Computed values

Q: What does r2SCAN meta-GGA give for an O atom (bonded to 2 In and 2 Zn; 3.70 Å from the defect) at interstitial H (charge +1; as a hydroxyl; nearest metals Zn at 2.4 Å, Zn at 2.4 Å, Zn at 2.5 Å, Zn at 2.6 Å and In at 2.8 Å) in amorphous In-Zn oxide (In:Zn = 1:2) (remark: not checked against measurements; a learned potential made the glass; without the cell's charged background, about 0.2 eV higher per unit of positive charge; with the core hole its sign may differ)?
A: The initial-state O 1s binding-energy shift (relative to its element's mean in the defect-free film) is -0.15 eV and the initial-state O 1s binding-energy shift (relative to the same atom without the defect) is -0.03 eV.

Task: estimate the PBEsol on r2SCAN+rVV10 geometries result for a shorted capacitor of polar (Pca21) ZrO2 (001) between Ti-ended TiN(111) electrodes (8 cation planes thick, rock-salt TiN strained to fit the film, abrupt single-domain model, polarization counted from cubic fluorite, with 1/2 O added and 1/2 H added for each outermost cation at its top interface, polarized toward the top interface) (remark: not checked against measurements; includes any change in the interface's reconstruction).
Answer: energy change from the stoichiometric interface (relative to O2 and H2 at 0 K, uncorrected) -6.01 eV per OH added